Simulation summary

Calculations on ZrTaC2 (P4/mmm) with DFT-r2SCAN yield an elastic stiffness C11 of 545 GPa, an elastic stiffness C12 of 177 GPa, an elastic stiffness C13 of 122 GPa, an elastic stiffness C33 of 618 GPa, an elastic stiffness C44 of 193 GPa and an elastic stiffness C66 of 239 GPa.
Calculations on 12R-PbI2 with r2SCAN+rVV10 yield a Pb 6s orbital occupancy per atom of 2.0, a centroid of the occupied Pb 6s PDOS (E_VBM = 0) of -6.92 eV, a Pb 6p orbital occupancy per atom of 1.6, an I 5p orbital occupancy per atom of 5.3 and a centroid of the occupied I 5p PDOS (E_VBM = 0) of -1.56 eV.
Calculations on Sc2AgGa2 (C2/m) with DFT-r2SCAN yield a Fermi-level DOS projected onto Sc 3d orbitals (per eV per Sc atom) of 0.84, a Fermi-level DOS projected onto Ag 4d orbitals (per eV per Ag atom) of 0.063, a Fermi-level DOS projected onto Ga 4s orbitals (per eV per Ga atom) of 0.014 and a Fermi-level DOS projected onto Ga 4p orbitals (per eV per Ga atom) of 0.30.
With DFT-r2SCAN, we obtain for Ti2Pd9Bi (P4/mmm) a volume per atom of 15.6 Å³ per atom.